Simulation summary

crystal	space group	system	method	remark	result
cubic Pd	Fm-3m, No. 225	in shear on (111) along [11-2], other stresses relaxed	r2SCAN meta-GGA	a lower, probably false magnetic state was set aside	elastic strain energy per atom at a shear strain of 17.5% 18.3 meV/atom; elastic strain energy per atom at a shear strain of 18.4% 19.8 meV/atom; elastic strain energy per atom at a shear strain of 19.2% 21.4 meV/atom; elastic strain energy per atom at a shear strain of 21% 24.5 meV/atom; elastic strain energy per atom at a shear strain of 24.5% 30.1 meV/atom
rhombohedral STl	R-3m, No. 166	r2SCAN structure	r²SCAN with spin–orbit coupling + Boltzmann transport with a constant mean free path	not checked against measurements; without dispersion, so weakly bound layers or chains may lie too far apart; its Fermi surface is small, so slight doping could change this greatly; it has a gap, or nearly one, in some functional, so may be no metal	three-axis-averaged transverse orbital Δρ/ρ(0) at Bℓ = 100 T nm (ℓ the mean free path) 3.6 %; three-axis-averaged transverse orbital Δρ/ρ(0) at Bℓ = 1000 T nm (ℓ the mean free path) 190 %; longitudinal orbital MR (three-axis average, field × mean free path = 100 T nm) 0.78 %; longitudinal orbital MR (three-axis average, field × mean free path = 1000 T nm) 11 %
free-standing monolayer 1H-WSe2 with two neighbouring empty Se columns	-	in a periodic sheet of 77 atoms	HSE06+rVV10 on r²SCAN+rVV10 geometries	-	E_HOMO − E_vac -5.61 eV; E_LUMO − E_vac -4.37 eV
a-InGaZnO4 (cooling rate 3 K/ps)	-	Ga atom (bonded to 4 O; 3.95 Å from the defect) at an O vacancy holding one H (charge -1; as H on metal; the missing O was bonded to 2 Ga and 1 Zn; nearest metals Zn at 1.4 Å, Ga at 1.4 Å, Ga at 2.0 Å, Zn at 3.4 Å and Zn at 3.7 Å)	r2SCAN meta-GGA	such values missed their lab check; a learned potential made the glass; it may ionize in a larger cell; metals trap two of the electrons, and in HSE06 such forms are almost never as stable as charge +1	nuclear quadrupole coupling constant C_Q of ⁷¹Ga -8.9 MHz; electric field gradient asymmetry parameter 0.37
amorphous oxide of Ga and Zn in the atomic ratio 2:1	-	18 O atoms (those within 4 Å of the defect) at an O vacancy holding two H (charge 0; as two H on metals; the missing O was bonded to 3 Ga; nearest metals Ga at 1.6 Å, Ga at 2.2 Å, Ga at 3.1 Å, Zn at 3.2 Å and Ga at 3.3 Å)	r2SCAN meta-GGA	not checked against measurements; a learned potential made the glass	average initial-state O 1s BE shift vs. the same atoms in the defect-free cell 0.10 eV
zinc-blende InP	F-43m	Mn on In's site, charge -1, 5 unpaired electrons, no free-carrier scattering, 1e20 defects/cm³	PBEsol (partly with r²SCAN force constants) + T-matrix and Boltzmann transport	the same calculation in r2SCAN missed its lab check on dopants that give free carriers; the defect's scattering is probably a little low; leaves out scattering by the defect's spin or reorientation; the change in the bonds probably reaches beyond the atoms calculated	LTC at 300 K with a 20 nm boundary MFP 3.70 W/m·K; LTC at 300 K with a 100 nm boundary MFP 8.31 W/m·K; LTC at 300 K with a 1000 nm boundary MFP 17.6 W/m·K
the gas-phase reaction BCl2(StBu) → BCl2(SH) + Me2C=CH2	-	-	transition-state theory on ωB97M-V//PBE0-D3(BJ)	not checked against measurements	log10(k∞/s⁻¹) at 200 °C -9.4; log10(k∞/s⁻¹) at 300 °C -5.2; log10(k∞/s⁻¹) at 400 °C -2.3
γ-TiAl(110) (Al termination) with a CO adlayer	-	1.37 nm² cell	rev-vdW-DF2	-	work function Φ at 0.7 nm⁻² 4.32 eV; q_Bader per adsorbate (average, 0.7 nm⁻²) -2.06 e; work function Φ at 2.9 nm⁻² 4.15 eV; q_Bader per adsorbate (average, 2.9 nm⁻²) -2.28 e; work function Φ at 4.4 nm⁻² 4.93 eV; q_Bader per adsorbate (average, 4.4 nm⁻²) -1.59 e